Simulation summary

formula & system & functional & remark & result \\
\hline
O vacancy near the a-Al2O3/ZnO(11-20) interface & 3.8 Å into the ZnO from interface 1, total charge 0, reaction: the O vacancy + H2 → 2 H on its cations & r2SCAN + harmonic transition-state theory & one path at one site in one model; only H's modes are counted; no tunnelling; not checked against measurements & deuterium kinetic isotope effect (kH/kD) on the forward rate constant at 125 °C 4.6; deuterium kinetic isotope effect (kH/kD) on the forward rate constant at 400 °C 2.8; factor by which the reverse reaction is faster with hydrogen than with deuterium at 125 °C 2.1; factor by which the reverse reaction is faster with hydrogen than with deuterium at 400 °C 1.7 \\
V_O near an interface of HfO2/SiO2/Si(110) & 2.0 Å into the amorphous SiO2 from interface 3, the second interface of SiO2 with HfO2, total charge +1, reaction: H in the O vacancy → the vacancy + H on a nearby anion & r2SCAN + harmonic transition-state theory & one path at one site in one model; only H's modes are counted, with one too many at the saddle; no tunnelling; not checked against measurements & deuterium kinetic isotope effect (kH/kD) on the forward rate constant at 125 °C 0.9; deuterium kinetic isotope effect (kH/kD) on the forward rate constant at 400 °C 1.0 \\
vacant O site near the junction of SiO2 with the (110) surface of Si & 2.6 Å into the amorphous SiO2 from interface 1, total charge 0, reaction: Si-Si + H2 → Si-H + H-Si & r2SCAN + harmonic transition-state theory & one path at one site in one model; may include a change elsewhere in the stack; only H's modes are counted; no tunnelling; not checked against measurements & deuterium kinetic isotope effect (kH/kD) on the forward rate constant at 125 °C 2.0; deuterium kinetic isotope effect (kH/kD) on the forward rate constant at 400 °C 2.0; factor by which the reverse reaction is faster with hydrogen than with deuterium at 125 °C 2.9; factor by which the reverse reaction is faster with hydrogen than with deuterium at 400 °C 2.0 \\
Ge dangling bond back-bonded to three Ge atoms near the Al2O3/Ge(001) interface & 0.6 Å into the Ge from interface 2, the lower (001) face of Ge against Al2O3, total charge +1, reaction: Ge-H → bare Ge + H in a nearby bond & r2SCAN + harmonic transition-state theory & one path at one site in one model; a carrier stays in the bands, so the reacting atoms have another charge; only H's modes are counted; no tunnelling; not checked against measurements & deuterium kinetic isotope effect (kH/kD) on the forward rate constant at 125 °C 2.1; deuterium kinetic isotope effect (kH/kD) on the forward rate constant at 400 °C 1.7; factor by which the reverse reaction is faster with hydrogen than with deuterium at 125 °C 1.6; factor by which the reverse reaction is faster with hydrogen than with deuterium at 400 °C 1.5 \\
regular O atom near the interface of Al2O3 on cation-terminated In0.5Ga0.5As(001) & 0.5 Å into the amorphous Al2O3 from interface 1, the upper cation-terminated (001) face of In0.5Ga0.5As against Al2O3, total charge +1, reaction: H in a bond of the channel → H on the interface's O & r2SCAN + harmonic transition-state theory & one path at one site in one model; the bonds that change differ from those named; only H's modes are counted; no tunnelling; not checked against measurements & deuterium kinetic isotope effect (kH/kD) on the forward rate constant at 125 °C 2.3; deuterium kinetic isotope effect (kH/kD) on the forward rate constant at 400 °C 1.8 \\
a Si dangling bond (backed by two Si and one Ge) near the interface of SiO2 on Si0.75Ge0.25(110) strained to Si & 0.8 Å into the Si0.75Ge0.25 from interface 2, total charge +1, reaction: Si-H + H on an anion → bare Si + H2 & r2SCAN + harmonic transition-state theory & one path at one site in one model; the H2 is bound to the site; the reactants have a lower arrangement; only H's modes are counted; no tunnelling; the same calculation in HSE06 missed its lab check & deuterium kinetic isotope effect (kH/kD) on the forward rate constant at 125 °C 3.4; deuterium kinetic isotope effect (kH/kD) on the forward rate constant at 400 °C 2.2 \\
an In dangling bond (backed by two As and two O) near the interface of Al2O3 on In-terminated InAs(001) & 1.0 Å into the InAs from interface 1, the upper cation-terminated (001) face of InAs against Al2O3, total charge +1, reaction: In-H + H in a bond of the channel → bare In + H2 & r2SCAN + harmonic transition-state theory & one path at one site in one model; the bonds that change differ from those named; may include a change elsewhere in the stack; only H's modes are counted; no tunnelling; not checked against measurements & deuterium kinetic isotope effect (kH/kD) on the forward rate constant at 125 °C 2.7; deuterium kinetic isotope effect (kH/kD) on the forward rate constant at 400 °C 1.9; factor by which the reverse reaction is faster with hydrogen than with deuterium at 125 °C 4.7; factor by which the reverse reaction is faster with hydrogen than with deuterium at 400 °C 2.9 \\
regular Al–O bond near the Al2SiO5/GaN(0001) interface & 1.1 Å into the amorphous Al2SiO5 from interface 2, the N face, (000-1), of GaN against Al2SiO5, total charge 0, reaction: Al-O + H2 → Al-H + H-O & r2SCAN + harmonic transition-state theory & one path at one site in one model; the bonds that change differ from those named; only H's modes are counted, with one too many at the saddle; no tunnelling; not checked against measurements & deuterium kinetic isotope effect (kH/kD) on the forward rate constant at 125 °C 0.9; deuterium kinetic isotope effect (kH/kD) on the forward rate constant at 400 °C 1.0 \\
Ge dangling bond back-bonded to three Ge atoms near the GeO2/Ge(001) interface & 0.9 Å into the Ge from interface 1, total charge 0, reaction: Ge-H + NH3 → Ge-NH2 + H2 & r2SCAN + harmonic transition-state theory & one path at one site in one model; a route with other bond changes is lower; an end point may not be fully relaxed; only H's modes are counted; no tunnelling; not checked against measurements & deuterium kinetic isotope effect (kH/kD) on the forward rate constant at 125 °C 5.6; deuterium kinetic isotope effect (kH/kD) on the forward rate constant at 400 °C 2.9; factor by which the reverse reaction is faster with hydrogen than with deuterium at 125 °C 2.5; factor by which the reverse reaction is faster with hydrogen than with deuterium at 400 °C 2.2 \\